r²SCAN+rVV10 shifted to the HSE06 gap predicts that C₆H₆BiCl₄N₃ (space group P1̄, triclinic) has a refractive index at 589 nm (at 30° from a) of 1.79, a refractive index at 589 nm (nearly perpendicular to the ab plane) of 1.99 and a refractive index at 589 nm (at 25° from b) of 2.08. r²SCAN+rVV10 shifted to the HSE06 gap gives C28H24N6NiO4S4 (space group P-1) a refractive index at 589 nm (at 46° from a) of 1.42, a refractive index at 589 nm (at 18° from b) of 2.28 and a refractive index at 589 nm (at 30° from c) of 2.38. r²SCAN shifted to the HSE06 gap predicts that K6Ti2O7 (space group P21/c) has a refractive index at 589 nm (along b) of 1.68, a refractive index at 589 nm (at 49° from c) of 1.70 and a refractive index at 589 nm (at 16° from a) of 1.72. r²SCAN shifted to the HSE06 gap gives Ga2GeV12S24 (space group Imm2) a refractive index at 589 nm (along a) of 3.52, a refractive index at 589 nm (along b) of 3.70 and a refractive index at 589 nm (along c) of 4.01. r²SCAN shifted to the HSE06 gap predicts that Tl₃HSe₂O₈ (space group C2/m, monoclinic) has a refractive index at 589 nm (nearly perpendicular to the ab plane) of 1.92, a refractive index at 589 nm (along b) of 1.96 and a refractive index at 589 nm (at 6° from a) of 1.99. r²SCAN+rVV10 shifted to the HSE06 gap gives TbSeI (space group Pmmn, orthorhombic) a refractive index at 589 nm (along a) of 2.48, a refractive index at 589 nm (along b) of 2.49 and a refractive index at 589 nm (along c) of 2.34. r²SCAN shifted to the HSE06 gap predicts that Na₂CdGeF₈ (space group Cmmm, orthorhombic) has a refractive index at 589 nm (along a) of 1.43, a refractive index at 589 nm (along b) of 1.40 and a refractive index at 589 nm (along c) of 1.42. r²SCAN+rVV10 shifted to the HSE06 gap predicts that C5H4BrClCuN (space group P21/c) has a refractive index at 589 nm (along b) of 1.78, a refractive index at 589 nm (at 39° from a) of 2.01 and a refractive index at 589 nm (at 27° from c) of 2.08. r²SCAN shifted to the HSE06 gap + SOC gives KTlMgBr₄ (space group P2₁/m, monoclinic) a refractive index at 589 nm (along b) of 1.87, a refractive index at 589 nm (nearly perpendicular to the bc plane) of 1.88 and a refractive index at 589 nm (at 7° from c) of 1.91. r²SCAN shifted to the HSE06 gap predicts that K₂LiSbO₄ (space group I4̄, tetragonal) has a refractive index at 589 nm (across c) of 1.72 and a refractive index at 589 nm (along c) of 1.70. r²SCAN shifted to the HSE06 gap gives Mg3Cd(CO3)4 (space group R32) a refractive index at 589 nm (across c) of 1.74 and a refractive index at 589 nm (along c) of 1.54. r²SCAN+U shifted to the HSE06 gap gives GeVO₄ (space group I4₁md, tetragonal) a refractive index at 589 nm (across c) of 2.41 and a refractive index at 589 nm (along c) of 2.47. r²SCAN shifted to the HSE06 gap predicts that Y₂Ag₂NpS₆ (space group C2/m, monoclinic) has a refractive index at 589 nm (at 33° from c) of 2.58, a refractive index at 589 nm (along b) of 2.64 and a refractive index at 589 nm (at 22° from a) of 2.70. r²SCAN+rVV10 shifted to the HSE06 gap predicts that PaPuCl₅ (space group P2₁/m, monoclinic) has a refractive index at 589 nm (along b) of 1.70, a refractive index at 589 nm (at 25° from a) of 2.01 and a refractive index at 589 nm (at 26° from c) of 2.02. r²SCAN shifted to the HSE06 gap gives Ag₂PbTiF₈ (space group P2/m, monoclinic) a refractive index at 589 nm (at 39° from a) of 1.73, a refractive index at 589 nm (along b) of 1.77 and a refractive index at 589 nm (at 45° from c) of 1.81. r²SCAN shifted to the HSE06 gap predicts that K2BaPb3O8 (space group R3m) has a refractive index at 589 nm (across c) of 2.19 and a refractive index at 589 nm (along c) of 2.02. r²SCAN+rVV10 shifted to the HSE06 gap gives Cs2Ag2SrBr6 (space group C2/m) a refractive index at 589 nm (at 13° from c) of 1.78, a refractive index at 589 nm (along b) of 1.81 and a refractive index at 589 nm (at 16° from a) of 1.85. r²SCAN shifted to the HSE06 gap + SOC predicts that Ba₃Bi₄ (space group Fdd2, orthorhombic) has a refractive index at 589 nm (along a) of 2.82, a refractive index at 589 nm (along b) of 3.02 and a refractive index at 589 nm (along c) of 2.90. r²SCAN+U shifted to the HSE06 gap predicts that NiTcO₅ (space group C2/c, monoclinic) has a refractive index at 589 nm (at 9° from a) of 2.12, a refractive index at 589 nm (along b) of 2.18 and a refractive index at 589 nm (nearly perpendicular to the ab plane) of 2.22. r²SCAN+rVV10 shifted to the HSE06 gap predicts that Ga2AlTe3 (space group C2/m) has a refractive index at 589 nm (along b) of 3.29, a refractive index at 589 nm (perpendicular to the ab plane) of 3.31 and a refractive index at 589 nm (along a) of 3.39. r²SCAN+rVV10 shifted to the HSE06 gap predicts that C12H8Ca2O6 (space group P21/c) has a refractive index at 589 nm (along b) of 1.68, a refractive index at 589 nm (perpendicular to the ab plane) of 1.90 and a refractive index at 589 nm (along a) of 2.26. r²SCAN shifted to the HSE06 gap predicts that Na₂MgPt₂O₆ (space group C2/m, monoclinic) has a refractive index at 589 nm (perpendicular to the ab plane) of 1.99, a refractive index at 589 nm (along b) of 2.28 and a refractive index at 589 nm (along a) of 2.29. r²SCAN+rVV10 shifted to the HSE06 gap gives Cs2CuCl4 (space group Pnma) a refractive index at 589 nm (along a) of 1.72, a refractive index at 589 nm (along b) of 1.82 and a refractive index at 589 nm (along c) of 1.71. In experiments on Cs2CuCl4 (Pnma), the refractive index is 1.625 (at 589 nm, least principal value) and the refractive index is 1.648 (at 589 nm, middle principal value). r²SCAN+U shifted to the HSE06 gap gives NaCaCeF₆ (space group P3, trigonal) a refractive index at 589 nm (across c) of 1.49 and a refractive index at 589 nm (along c) of 1.50. r²SCAN+U+rVV10 shifted to the HSE06 gap gives Cr(NH₃)₄(OH)Cl₂·2H₂O (space group P1̄, triclinic) a refractive index at 589 nm (nearly perpendicular to the bc plane) of 1.61, a refractive index at 589 nm (at 24° from c) of 1.63 and a refractive index at 589 nm (at 27° from b) of 1.63. r²SCAN+rVV10 shifted to the HSE06 gap predicts that CsPr₂Ag₃Te₅ (space group Cmcm, orthorhombic) has a refractive index at 589 nm (along a) of 3.74, a refractive index at 589 nm (along b) of 3.60 and a refractive index at 589 nm (along c) of 3.84. r²SCAN+U+rVV10 shifted to the HSE06 gap predicts that Cs₃Mo₂Cl₉ (space group P6₃/mmc, hexagonal) has a refractive index at 589 nm (across c) of 1.89 and a refractive index at 589 nm (along c) of 1.92. r²SCAN shifted to the HSE06 gap predicts that CuMg₃₀NbO₃₂ (space group P4/mmm, tetragonal) has a refractive index at 589 nm (across c) of 1.74 and a refractive index at 589 nm (along c) of 1.79. r²SCAN+rVV10 shifted to the HSE06 gap gives Cs₂Ag₂ZrS₄ (space group P4₂/mcm, tetragonal) a refractive index at 589 nm (across c) of 2.33 and a refractive index at 589 nm (along c) of 2.24. r²SCAN shifted to the HSE06 gap gives CaMgCdF₆ (space group P4₂nm, tetragonal) a refractive index at 589 nm (across c) of 1.44 and a refractive index at 589 nm (along c) of 1.46. r²SCAN shifted to the HSE06 gap + SOC predicts that FrLi₂Bi (space group Pmmn, orthorhombic) has a refractive index at 589 nm (along a) of 3.49, a refractive index at 589 nm (along b) of 3.26 and a refractive index at 589 nm (along c) of 3.11. r²SCAN+rVV10 shifted to the HSE06 gap predicts that BaP3 (space group P21/c) has a refractive index at 589 nm (nearly perpendicular to the bc plane) of 3.26, a refractive index at 589 nm (along b) of 3.53 and a refractive index at 589 nm (at 5° from c) of 3.73.